{"formula": "CHCCHCO_ads on cobalt (0001)", "xc": "optB88-vdW//rev-vdW-DF2", "remark": "the same calculation in rev-vdW-DF2 missed its lab check on binding energies", "adsorption Gibbs free energy ΔG_ads(T, p) at T = 200 °C and p = 10 Pa, harmonic approximation [eV]": -2.18, "adsorption Gibbs free energy ΔG_ads(T, p) at T = 300 °C and p = 10 Pa, harmonic approximation [eV]": -1.87, "adsorption Gibbs free energy ΔG_ads(T, p) at T = 400 °C and p = 10 Pa, harmonic approximation [eV]": -1.56}
{"formula": "deposition of W(s) from WF₆(g) and 3/2 SiH₂Cl₂(g), releasing 3/2 SiF₄(g) and 3 HCl(g)", "xc": "ωB97M-V with measured sublimation enthalpies", "remark": "this method missed its lab check", "change in enthalpy on reaction, ΔH, at 298 K [eV]": -3.88}
{"formula": "gaseous COF2", "case": "name: carbonyl fluoride", "xc": "ωB97X-D3(BJ)", "C–O interatomic distance [Å]": 1.171, "distance from central C to ligand F [Å]": 1.316, "θ_F-C-F [degrees]": 108, "angle F-C-O [degrees]": 126}
{"formula": "wurtzite AlN", "sg": "P63mc", "case": "interstitial H next to interstitial H, charge 0, C3v symmetry, local vibrational mode: the highest of 3, mainly a stretch of H-H", "xc": "HSE06 at r2SCAN's lattice", "harmonic vibrational frequency [cm-1]": 4326}
{"formula": "RuAl(110)-supported Ru_5 cluster (bare support)", "case": "most stable structure located, not reacted with the substrate", "xc": "RPBE", "remark": "the same calculation in r2SCAN+rVV10 missed its lab check", "−E_form per atom of the adsorbed cluster, relative to isolated adatoms (positive = stable) [eV]": 0.46, "reaction energy for cluster(N) → cluster(N−1) + isolated adatom, all adsorbed [eV]": 0.44, "energy per metal atom referenced to the bulk phase of the metal [eV]": 0.96, "average energy per atom needed to remove all atoms of the cluster from the surface to vacuum as free atoms [eV]": 5.02, "energy cost of dividing into two surface-bound clusters with 3 and 2 atoms [eV]": 1.03}
{"formula": "uncovered Ru(0001) compared with a SiOCH surrogate, methylated amorphous SiO₂ carrying 2.8 Si-bound CH₃ and 1.4 OH per nm²", "case": "initial uptake of (benzene)(1,3-cyclohexadiene)ruthenium with no inhibitor, precursor pressure of 10 Pa", "xc": "transition-state theory on optB88-vdW//r2SCAN+rVV10 (no better than guessing on published processes)", "remark": "r2SCAN+rVV10 missed its lab check on sticking probabilities; first steps on ideal surfaces, not a film's selectivity; one patch of a glass that a learned potential made; the limits are for a further step that takes 1 s or no time; the slab may have a lower form; this approach missed its lab check on selectivity; uptake on Ru(0001) may be too high; uptake on SiOCH may be too low", "lower limit of log10 r_uptake(Ru(0001)) − log10 r_uptake(SiOCH) at 150 °C": 7.2, "lower limit of log10 r_uptake(Ru(0001)) − log10 r_uptake(SiOCH) at 250 °C": 7.1, "lower limit of log10 r_uptake(Ru(0001)) − log10 r_uptake(SiOCH) at 350 °C": 6.9, "log10(uptake rate on Ru(0001) / uptake rate on SiOCH) at 150 °C, upper limit": 10.0, "log10(uptake rate on Ru(0001) / uptake rate on SiOCH) at 250 °C, upper limit": 11.8, "log10(uptake rate on Ru(0001) / uptake rate on SiOCH) at 350 °C, upper limit": 13.1}
{"formula": "gas-phase reaction Bi(NMe2)2 → Bi(NMe2) + NMe2", "xc": "a collision-limit estimate on CCSD(T)//PBE0-D3(BJ)", "remark": "not checked against measurements; a ground state's spin is unsure", "common logarithm of an upper bound on the high-pressure-limit rate constant in s⁻¹ at 200 °C": 4.2, "common logarithm of an upper bound on the high-pressure-limit rate constant in s⁻¹ at 300 °C": 6.8, "common logarithm of an upper bound on the high-pressure-limit rate constant in s⁻¹ at 400 °C": 8.7}
{"formula": "SrGa2H2", "sg": "P-3m1", "case": "r2SCAN structure", "xc": "PBEsol", "⟨vF⟩ [×10⁵ m/s]": 6.06}
{"formula": "amorphous InGaZnO4 (cooled at 270 K/ps)", "case": "Ga atom (bonded to 4 O; 3.33 Å from the defect) at interstitial H (charge +1; as a hydroxyl; nearest metals Zn at 2.5 Å, In at 2.8 Å, In at 2.8 Å, Ga at 3.0 Å and In at 3.1 Å)", "xc": "r2SCAN", "remark": "such values missed their lab check; a learned potential made the glass", "C_Q(⁷¹Ga) [MHz]": 18.3, "electric-field-gradient (EFG) asymmetry η": 0.71}
{"formula": "Ni₂Si thermal ALD (NiCl₂ → SiH₃Cl) on Ni-terminated delta-Ni₂Si(100) (b < a < c)", "case": "doses: 10 Pa for 2 s then 100 Pa for 10 s, with 5 s purges", "xc": "a mean-field microkinetic model on rev-vdW-DF2 (worse than guessing on published processes)", "remark": "this model missed its lab check; growth from the precursor alone may be false; some by-products' volatility is assumed; saturation is unsure, as dense layers rebuild the surface; by-products leave only because the model's crowding weakens their binding; self-limited growth, off the film's composition; the amount may depend on the film's assumed reach; growth may be false, as a reactant would probably just condense", "net areal density of Ni atoms added per cycle at 100 °C [atoms/nm²]": 18, "net areal density of Si atoms added per cycle at 100 °C [atoms/nm²]": 37}
{"formula": "vacancy-compensated Ca-doped Pca2₁ Hf₀.₅Zr₀.₅O₂, Ca on 3.12% of cation sites and vacancies on 1.56% of O sites", "case": "film orientation (001), biaxial strain +1%, one Zr₁₆Hf₁₅CaO₆₃ SQS, switching path: uniform, polar ↔ spacer layer swap", "xc": "LDA", "remark": "not checked against measurements", "polarization switching barrier [meV per formula unit]": 36.9, "ΔE between final and initial polarization states, E_final − E_initial, with dopants kept on their original sites [meV per formula unit]": 16.0, "half of the polarisation reversal 2P_s along the c-axis [μC/cm2]": 49.6}
{"formula": "isolated neutral Be–Al atom pair", "case": "lowest-energy state found, with respect to the isolated atoms", "xc": "scalar-relativistic CCSD(T)", "remark": "not checked against measurements", "E_int at R = 0.05 Å [eV]": 10733.2, "E_int at R = 0.07 Å [eV]": 6875.8, "E_int at R = 0.1 Å [eV]": 4114.7, "E_int at R = 0.125 Å [eV]": 2896.7, "E_int at R = 0.15 Å [eV]": 2134.5, "E_int at R = 0.2 Å [eV]": 1283.5}